Relaxed structures from a DFT study of the gas-phase insertion MoO2Br2 + SiHCl → MoO2(SiHBrCl)Br

They can include metastable forms and fragments. Learned potentials proposed many of the starting structures.

A free molecule (2 Br, 1 Cl, 1 H, 1 Mo, 2 O and 1 Si atoms, singlet), relaxed in ωB97X-D3(BJ):
8
pbc="F F F"
Mo 0.927 0.801 -0.489
Br 1.329 -0.122 -2.652
Cl -0.081 -2.484 0.867
Si -0.812 -0.583 0.72
H -1.245 -0.124 2.054
Br -2.53 -0.544 -0.66
O 2.2 0.755 0.583
O 0.211 2.302 -0.423

An intermediate (2 Br, 1 Cl, 1 H, 1 Mo, 2 O and 1 Si atoms, singlet), relaxed in ωB97X-D3(BJ):
8
pbc="F F F"
Mo 0.78 0.595 -0.579
Br 2.551 -0.449 -1.911
Br -0.062 -2.027 -0.327
O -0.071 1.624 -1.579
O 1.528 1.471 0.626
Si -1.139 -0.316 0.727
H -2.552 -0.347 0.307
Cl -1.036 -0.551 2.736
